Simulation summary

Formula, Space group, Case, Theory, Remark, Work function [eV], measured
Ta3WMo8(001) surface, "Immm, no. 71", t_film = 4.8 Å, BLYP, -, 3.23, -
V2Mo5(100) surface, "C2/m, no. 12", t_film = 9.6 Å, HSE06, -, 4.18, -
Ca2Ag, I4/mmm, "(100) surface, 5.5 Å film", r²SCAN+SOC, -, 3.17, -
Au3Cu2, Immm, "(001) surface, 15.0 Å film", TM, -, 4.99, -
PtPd5GeSi2(010) surface, "Amm2, no. 38", t_film = 22.3 Å, r²SCAN, -, 4.65, -
ScSbTe(100) surface, "I4/mmm, no. 139", t_film = 10.3 Å, WC, doubtful, 4.54, -
SnAu, -, "(110) film, about 15 Å thick, with In for the outermost Sn", PBEsol, doubtful, 4.38, -
Mg6Sn5Bi(001) surface, "Immm, no. 71", t_film = 21.7 Å, HSE06, -, 3.86, -
BaAu3Si(11-20) surface, "R3m, no. 160", t_film = 13.5 Å, LDA, "doubtful: the cells may differ in a second way, such as a distortion that only some of them made, so their differences needn't come from the stated change", 3.52, -
Rh2InSn, I4/mmm, "(100) surface, 8.7 Å film", PBEsol, -, 4.66, -
Y4ZnAl3, P4/mmm, "(110) surface, 10.0 Å film", HSEsol, -, 3.45, -
rock-salt YSb(001) surface, "Fm-3m, no. 225", t_film = 18.4 Å, PBEsol, -, 4.21, -
TaNb2Mn3, P4/mmm, "(110) surface, 4.3 Å film", AM05, -, 4.03, -
Zr2Ta2MoC5(010) surface, "Imm2, no. 44", t_film = 9.0 Å, r²SCAN, -, 3.42, -
SiC, Amm2, "(010) surface, 12.6 Å film", r²SCAN+rVV10, -, 4.40, SiC (phase not stated): work function = 4.4 eV
HfPdSi2(010) surface, "Pmc2_1, no. 26", t_film = 13.9 Å, r²SCAN+rVV10+SOC, -, 3.50, -
HfZrCN(11-20) surface, "P3m1, no. 156", t_film = 4.8 Å, BEEF-vdW, -, 3.63, -
SrGe2As2, -, "neutral vacancy on the Sr sublattice in a sheet, calculated in a cell of 35 atoms", mBEEF, doubtful, 5.23, -
Ba2PdAu6Si(11-20) surface, "R-3m, no. 166", t_film = 9.9 Å, r²SCAN, -, 3.99, -
NbPt2, -, "slab cut parallel to the (110) plane, around 10 angstroms thick, outermost niobium swapped out for tantalum", GAM, -, 4.77, -
TaNi5(100) surface, "C2/m, no. 12", t_film = 3.8 Å, PBEsol, -, 4.84, -
ZrRhAg2(100) surface, "I4/mmm, no. 139", t_film = 7.6 Å, HSEsol, doubtful, 4.19, -
TiAuAl(110) surface, "F-43m, no. 216", t_film = 6.4 Å, EV93, doubtful, 3.71, -
BaZn(10-10) surface, "P6_3/mmc, no. 194", t_film = 12.0 Å, r²SCAN+SOC, -, 2.53, -
MgScRhZn(110) surface, "F-43m, no. 216", t_film = 6.8 Å, LDA, -, 3.48, -
YRh2Sn(100) surface, "I4/mmm, no. 139", t_film = 11.1 Å, r²SCAN, doubtful, 3.63, -
Nb2Co2In(101) surface, "P4/mbm, no. 127", t_film = 5.6 Å, PBEsol, -, 4.02, -
BaLa3, -, "slab cut parallel to the (11-20) plane, around 11 angstroms thick, outermost barium swapped out for strontium", HSE12s, -, 2.76, -
Mn2Ni4Zn3(001) surface, "C2/m, no. 12", t_film = 14.7 Å, r²SCAN, -, 4.25, -
Y3PSe2, -, "slab cut parallel to the (10-10) plane, slab thickness ca. 14 Å, Miller indices {211} in the underlying cubic lattice, Sc substitution at the outermost Y positions", HSE06, -, 3.65, -
Ca2BiAs(110) surface, "P4/mmm, no. 123", t_film = 12.5 Å, HSEsol, -, 3.71, -
Sc3Pd2Zn(110) surface, "P4/mmm, no. 123", t_film = 9.3 Å, PBEsol, -, 3.64, -